First-principles data

Q: What does r2SCAN+rVV10 give for TlInCl2 [P4mm]?
A: The ρ is 5.83 g/cm³, the energy relative to the most stable decomposition products is 39 meV per atom and the cohesive energy of the solid is 3.00 eV atom⁻¹.

Q: What does r²SCAN give for CaMo2As2 [P-6m2]?
A: The ρ is 5.58 g/cm³, the energy relative to the most stable decomposition products is 74 meV per atom, the cohesive energy of the solid is 4.41 eV atom⁻¹ and the DOS at the Fermi level is 0.55 per eV per atom.

Q: What does r2SCAN+rVV10 give for Cs3Nb9Sb7 [P-6m2]?
A: The ρ is 6.55 g/cm³, the cohesive energy of the solid is 4.72 eV atom⁻¹ and the DOS at the Fermi level is 0.642 per eV per atom.

Q: What does r2SCAN+rVV10 give for MnVW6Se16 [Amm2]?
A: The ρ is 8.32 g/cm³, the energy relative to the most stable decomposition products is 47 meV per atom and the cohesive energy of the solid is 4.86 eV atom⁻¹.

Task: estimate the r²SCAN result for BaYHO2 [P3221].
Answer: ρ 5.20 g/cm³, energy relative to the most stable decomposition products 37 meV per atom and cohesive energy of the solid 5.50 eV atom⁻¹

Q: What does r²SCAN give for ordered MoGe0.5Si1.5 [P4mm]?
A: The ρ is 7.01 g/cm³, the energy relative to the most stable decomposition products is 33 meV per atom, the cohesive energy of the solid is 5.21 eV atom⁻¹ and the DOS at the Fermi level is 0.07 per eV per atom.

Q: What does GGA-PBEsol give for CaTi4Sn3O12 [P-1]?
A: The ρ is 4.56 g/cm³.

Task: estimate the r2SCAN+rVV10 result for CuHgBe2GaTe5 [C2221].
Answer: ρ 6.22 g/cm³, energy relative to the most stable decomposition products 27 meV per atom and cohesive energy of the solid 3.12 eV atom⁻¹

Task: estimate the r2SCAN+rVV10 result for Ag5Al3Se6I2 [I-43m].
Answer: ρ 5.35 g/cm³, energy relative to the most stable decomposition products 30 meV per atom and cohesive energy of the solid 3.45 eV atom⁻¹

Q: What does r²SCAN give for LaNi2In2 [C2/m]?
A: The ρ is 7.85 g/cm³, the energy relative to the most stable decomposition products is -8 meV per atom, the cohesive energy of the solid is 4.05 eV atom⁻¹ and the DOS at the Fermi level is 0.56 per eV per atom.

Q: What does r2SCAN+D4 give for Sb9Te [R-3m]?
A: The ρ is 6.72 g/cm³, the energy relative to the most stable decomposition products is 54 meV per atom and the DOS at the Fermi level is 0.47 per eV per atom.

Q: What does r2SCAN+rVV10 give for OsInGa2 [P42/mnm]?
A: The ρ is 9.73 g/cm³, the energy relative to the most stable decomposition products is 59 meV per atom, the cohesive energy of the solid is 4.47 eV atom⁻¹ and the DOS at the Fermi level is 0.01 per eV per atom.